DFT results

MACE-MPA-0 (machine-learned potential) gives Mo₅Cr [No. 12] a bulk modulus of 294 GPa. MEAM (force field) predicts that Ni₃Fe₂Co [No. 8] has a bulk modulus of 188 GPa. PBEsol predicts that ZnSnGePAs [No. 1] has a bulk modulus of 65 GPa. PBEsol gives Ba4Mg3Al [P4/mmm] a bulk modulus of 20 GPa.